| Crystal | Symmetry | System | Functional | Remark | Absorption onset (α = 1 μm⁻¹) [eV] |
|---|---|---|---|---|---|
| c-In2O3 | - | gap: HSE06, wavelength: 589, thickness: 500 | r2SCAN with independent particles and HSE06's gap, where absorption reaches 1 per μm | 0.76 eV above the gap | 3.35 |
| Ca4NCl5 | C2/m, monoclinic | gap: HSE06, wavelength: 589, thickness: 500 | r2SCAN with independent particles and HSE06's gap, where absorption reaches 1 per μm | by direct transitions alone, 0.06 eV above the indirect gap | 3.92 |
| K2TiO3 | Cmcm, orthorhombic | gap: HSE06, wavelength: 589, thickness: 500 | r2SCAN with independent particles and HSE06's gap, where absorption reaches 1 per μm | - | 5.23 |
| ordered Zr0.75Ti0.25Mo2O8 | C2, monoclinic | gap: own, wavelength: 589, thickness: 500 | r2SCAN with independent particles and r2SCANh's gap, where absorption reaches 1 per μm | by direct transitions alone, 0.16 eV above the indirect gap | 4.08 |
| inverse spinel Zn2SnO4 | Imma | gap: HSE06, wavelength: 589, thickness: 500 | r2SCAN with independent particles and HSE06's gap, where absorption reaches 1 per μm | 1.03 eV above the gap | 3.84 |
| YAlSe3 | P2_1/c, monoclinic | gap: HSE06, wavelength: 589, thickness: 500 | r2SCAN with independent particles and HSE06's gap, where absorption reaches 1 per μm | by direct transitions alone, 0.27 eV above the indirect gap | 2.88 |
| BiO(CH4N2)(CH4PO3N2)(CH5PO3N2)2(OH)2 | P1, triclinic | gap: HSE06, wavelength: 589, thickness: 500 | r2SCAN with independent particles and HSE06's gap, where absorption reaches 1 per μm | by direct transitions alone, 0.05 eV above the indirect gap | 3.83 |
| Al2MoO6 | P4_2/mnm, tetragonal | gap: HSE06, wavelength: 589, thickness: 500 | r2SCAN with independent particles and HSE06's gap, where absorption reaches 1 per μm | 0.91 eV above the gap | 3.12 |